Calculated properties

* lanthanum zirconium oxide pyrochlore: r2SCAN, quasi-harmonic to first order α_V/3 at 300 K (r2SCAN) 9.7 ×10⁻⁶ K⁻¹, r2SCAN average linear TEC in the range 300–1000 K 10.8 ×10⁻⁶ K⁻¹, mode-averaged Grüneisen parameter at 300 K calculated with the r²SCAN functional 2.08 [expt.: linear thermal expansion coefficient 9.1 10⁻⁶/K (293 to 1273 K)]